Calculated properties

La4PtCu3 intermetallic in Pmm2 | r2SCAN meta-GGA (remark: metallic, and in good metals electrons carry most of the heat) | bulk over shear modulus 5.34 | longitudinal sound speed 3.05 km/s | transverse sound speed 1.18 km/s | mean sound speed 1.34 km/s | Debye temperature 136 K | minimum lattice thermal conductivity 0.35 W/(m K)